Simulation summary

When Al(N(CH3)2)2(Me-amd) adsorbed on Al-terminated RuAl(100) (Me-amd: N,N'-dimethylacetamidinate) is calculated with detailed balance with unit sticking on optB88-vdW//rev-vdW-DF2 (remark: the same calculation in rev-vdW-DF2 missed its lab check on binding energies), the log₁₀ of the desorption rate coefficient in s⁻¹ at 300 °C is -1.9 and the log₁₀ of the desorption rate coefficient in s⁻¹ at 400 °C is 1.9.
When CH4 surface species on a NiAl(100) slab with aluminum termination is calculated with detailed balance with unit sticking on rev-vdW-DF2 (remark: this method missed its lab check on binding energies), the log₁₀ of the desorption rate coefficient in s⁻¹ at 200 °C is 11.6, the log₁₀ of the desorption rate coefficient in s⁻¹ at 300 °C is 11.5 and the log₁₀ of the desorption rate coefficient in s⁻¹ at 400 °C is 11.5.
When Al(CH3)BrCl adsorbed on the ZrAl3(110) surface, D0₂₃ structure, Al-terminated is calculated with detailed balance with unit sticking on optB88-vdW//rev-vdW-DF2 (remark: the same calculation in rev-vdW-DF2 missed its lab check on binding energies), the log₁₀ of the desorption rate coefficient in s⁻¹ at 200 °C is -3.0, the log₁₀ of the desorption rate coefficient in s⁻¹ at 300 °C is 0.5 and the log₁₀ of the desorption rate coefficient in s⁻¹ at 400 °C is 2.9.
We ran detailed balance with unit sticking on optB88-vdW//rev-vdW-DF2 on MoOI surface species on a Mo5Si3(110) slab with silicon termination (remark: the same calculation in rev-vdW-DF2 missed its lab check on binding energies) and found that its log₁₀ of the desorption rate coefficient in s⁻¹ at 200 °C is -36.8, its log₁₀ of the desorption rate coefficient in s⁻¹ at 300 °C is -27.1 and its log₁₀ of the desorption rate coefficient in s⁻¹ at 400 °C is -20.3.
When AlH2I surface species on a Ni2Al3(10-11) slab with aluminum termination is calculated with detailed balance with unit sticking on RPBE//rev-vdW-DF2 (remark: the same calculation in rev-vdW-DF2 missed its lab check on binding energies), the log₁₀ of the desorption rate coefficient in s⁻¹ at 200 °C is -3.0, the log₁₀ of the desorption rate coefficient in s⁻¹ at 300 °C is 0.4 and the log₁₀ of the desorption rate coefficient in s⁻¹ at 400 °C is 2.8.
When CH3CHCH2 adsorbed on Si/Ti-terminated Ti5Si3(0001) is calculated with detailed balance with unit sticking on rev-vdW-DF2 (remark: this method missed its lab check on binding energies; the program warned about an electronic state), the log₁₀ of the desorption rate coefficient in s⁻¹ at 200 °C is -2.1, the log₁₀ of the desorption rate coefficient in s⁻¹ at 300 °C is 1.3 and the log₁₀ of the desorption rate coefficient in s⁻¹ at 400 °C is 3.7.
We ran detailed balance with unit sticking on optB88-vdW//rev-vdW-DF2 on AlCpCl2 adsorbed on Al/Cu-terminated θ-CuAl2(101) (remark: the same calculation in rev-vdW-DF2 missed its lab check on binding energies) and found that its log₁₀ of the desorption rate coefficient in s⁻¹ at 200 °C is -0.9, its log₁₀ of the desorption rate coefficient in s⁻¹ at 300 °C is 2.2 and its log₁₀ of the desorption rate coefficient in s⁻¹ at 400 °C is 4.3.
When Al(iPr-amd)(C2H5)2 adsorbed on Al/Cu-terminated η2-CuAl(001) (axes b < c < a) (iPr-amd: N,N'-diisopropylacetamidinate) is calculated with detailed balance with unit sticking on r2SCAN+rVV10//rev-vdW-DF2 (remark: the same calculation in rev-vdW-DF2 missed its lab check on binding energies; some starts fell apart, so it may be short-lived), the log₁₀ of the desorption rate coefficient in s⁻¹ at 200 °C is 9.0, the log₁₀ of the desorption rate coefficient in s⁻¹ at 300 °C is 11.4 and the log₁₀ of the desorption rate coefficient in s⁻¹ at 400 °C is 13.0.
When SiI3CH3 adsorbed on Si/Ti-terminated C54-TiSi2(131) (axes a < b < c) is calculated with detailed balance with unit sticking on optB88-vdW//rev-vdW-DF2 (remark: the same calculation in rev-vdW-DF2 missed its lab check on binding energies; an adsorbate has partly split; some starts fell apart, so it may be short-lived), the log₁₀ of the desorption rate coefficient in s⁻¹ at 200 °C is -11.7, the log₁₀ of the desorption rate coefficient in s⁻¹ at 300 °C is -6.9 and the log₁₀ of the desorption rate coefficient in s⁻¹ at 400 °C is -3.5.
When Ni(dmap)2 adsorbed on Ni/Si-terminated NiSi(111) (dmap: 1-dimethylamino-2-propoxide) is calculated with detailed balance with unit sticking on RPBE//rev-vdW-DF2 (remark: the same calculation in rev-vdW-DF2 missed its lab check on binding energies; some starts fell apart, so it may be short-lived), the log₁₀ of the desorption rate coefficient in s⁻¹ at 200 °C is -10.9, the log₁₀ of the desorption rate coefficient in s⁻¹ at 300 °C is -6.0 and the log₁₀ of the desorption rate coefficient in s⁻¹ at 400 °C is -2.6.
We ran detailed balance with unit sticking on RPBE//rev-vdW-DF2 on CoF2 adsorbed on the Co/Si-terminated CoSi2(110) surface (remark: the same calculation in rev-vdW-DF2 missed its lab check on binding energies; some starts fell apart, so it may be short-lived) and found that its log₁₀ of the desorption rate coefficient in s⁻¹ at 200 °C is -0.8, its log₁₀ of the desorption rate coefficient in s⁻¹ at 300 °C is 2.3 and its log₁₀ of the desorption rate coefficient in s⁻¹ at 400 °C is 4.5.
We ran detailed balance with unit sticking on optB88-vdW//rev-vdW-DF2 on CH3OH adsorbed on Rh(100) (remark: the same calculation in rev-vdW-DF2 missed its lab check on binding energies) and found that its log₁₀ of the desorption rate coefficient in s⁻¹ at 200 °C is 8.9, its log₁₀ of the desorption rate coefficient in s⁻¹ at 300 °C is 10.0 and its log₁₀ of the desorption rate coefficient in s⁻¹ at 400 °C is 10.7.